r²SCAN with HSE06 band edges gives nitrogen on the oxygen site in tetragonal SrSnO$_{3}$ (site 4a at 0 0 0.25) a transition level below conduction band (0/-1) of 1.16 eV.